Computed values

HSE06 + spin-orbit coupling gives the junction between Zn$_x$Mg$_{1-x}$S (x = 0.0625) and In$_x$Al$_{1-x}$P (x = 0.4375) grown on Ge(110) a valence-band offset (Zn$_{0.0625}$Mg$_{0.9375}$S minus In$_{0.4375}$Al$_{0.5625}$P) of -1.840 eV, a computed band gap E$_g$ of Zn$_{0.0625}$Mg$_{0.9375}$S of 4.373 eV and a computed band gap E$_g$ of In$_{0.4375}$Al$_{0.5625}$P of 2.196 eV.
r2SCAN+rVV10 predicts that P4/mbm Hf3Si2(100) on P63mc CdS(11-20) (remark: this method failed a lab check: work of separation) has an ideal work of separation of 2.29 J/m2.
r2SCAN+rVV10 predicts that P-62m TaN(10-10) on top of Cm InGa$_3$N$_4$(010) [wurtzite (11-20)] (remark: this method failed a lab check: work of separation) has an ideal work of separation of 2.77 J/m2.
r2SCAN+rVV10 predicts that Pm-3m NdHg(100) on top of P-6m2 ZrTe(10-10) has an ideal work of separation of 1.85 J/m2, a shortest nearest-neighbour distance across the interface of 3.47 Å and a work function of NdHg minus that of ZrTe of -1.43 eV.
r2SCAN+rVV10 predicts that P-62m Pd$_2$Ge(11-21) on top of R3m GeTe(11-20) has a shortest nearest-neighbour distance across the interface of 2.46 Å and an interfacial dipole shift of 0.12 eV.
r2SCAN+rVV10 with HSE06 band edges predicts that I4/mmm Hf$_3$Te$_2$(001)/Pnma Sr$_3$SiO(010) (remark: this method failed a lab check: a barrier's change between two metals on one substrate) has an n-type Schottky barrier of 0.75 eV and a p-type Schottky barrier of -0.07 eV.
r2SCAN+rVV10 with HSE06 band edges gives Fm-3m TiN(100)/I4$_1$/a HfGeO$_4$(001) (remark: this method failed a lab check: a barrier's change between two metals on one substrate) an n-type Schottky barrier of 1.08 eV and a p-type Schottky barrier of 5.17 eV.
r2SCAN with HSE06 band edges gives GaN(0001) with a TaNi$_2$ overlayer (remark: this method failed its lab check) an n-type Schottky barrier of 0.89 eV and a p-type Schottky barrier of 2.27 eV.
r2SCAN gives VRh on 3C-SiC(110) an interfacial energy of 1.72 J/m2.
r2SCAN+rVV10 with HSE06 band edges predicts that Fd-3m La$_2$Zr$_2$O$_7$(110) with a P-42$_1$m BaSe$_3$(001) overlayer has a valence-band offset (BaSe$_3$ minus La$_2$Zr$_2$O$_7$) of 1.26 eV and a conduction-band offset (BaSe$_3$ minus La$_2$Zr$_2$O$_7$) of -2.43 eV.
r2SCAN+rVV10 gives Ru(0001) on top of TiO2-terminated BaTiO$_3$(001) (remark: this method failed a lab check: a work of adhesion's change between two substrates) an ideal work of separation of 2.21 J/m2, a work of adhesion (limited to the metal's work of cohesion) of 2.21 J/m2 and a contact angle of 108 °.
r2SCAN+rVV10 gives Cmcm YGe(001) on Fm-3m TiN(100) an ideal work of separation of 1.10 J/m2, a shortest nearest-neighbour distance across the interface of 2.45 Å and a work function of YGe minus that of TiN of 0.37 eV.
r2SCAN with HSE06 band edges gives β-Ga$_2$O$_3$(100) with an YGa overlayer (remark: this method failed its lab check) an n-type Schottky barrier of -0.19 eV and a p-type Schottky barrier of 4.37 eV.
r2SCAN+rVV10 with HSE06 band edges gives the VSe$_2$/1L-MoSSe (S side down) junction (remark: this method failed a lab check: a barrier's change between two contacts, against spectra) an n-type Schottky barrier of 0.767 eV and a p-type Schottky barrier of 1.18 eV.
r2SCAN with hybrid band edges gives Al$_{0.9}$Hf$_{0.1}$O$_{1.33}$N$_{0.15}$ deposited on GaN (remark: a learned potential made the glass; this method failed a lab check: barrier for electrons) a conduction band discontinuity (Al$_{0.9}$Hf$_{0.1}$O$_{1.33}$N$_{0.15}$ relative to GaN) of 2.149 eV.
a dielectric-dependent hybrid + spin-orbit coupling predicts that the junction between KTaO$_3$ and SrSn$_x$Ti$_{1-x}$O$_3$ (x = 0.25) grown on SrTiO$_3$(001) has a valence-band offset (KTaO$_3$ minus SrSn$_{0.25}$Ti$_{0.75}$O$_3$) of -0.233 eV, a computed band gap E$_g$ of KTaO$_3$ of 3.854 eV and a computed band gap E$_g$ of SrSn$_{0.25}$Ti$_{0.75}$O$_3$ of 3.813 eV.